Calculated properties

## Ge23Sb11Se66 glass
r2SCAN+rVV10 results
remark: a learned potential made the glass; this method failed its lab check; its conductivities tend to be low
κ_AF at 100 K: 0.128 W/(m K)
κ_AF at 150 K: 0.136 W/(m K)
κ_AF at 200 K: 0.140 W/(m K)
κ_AF at 250 K: 0.142 W/(m K)
κ_AF at 400 K: 0.145 W/(m K)
κ_AF at 500 K: 0.145 W/(m K)